Simulation summary

Mg_Sc substitution at the Σ5 (210)[001] STGB in Cu3Au-type Al3Sc, 0.89 at/nm² of solute
functional: DFT (PBEsol)
remark: not checked against measurements
segregation energy relative to the equivalent site in bulk Al3Sc (negative if bound), most stable site: -0.52 eV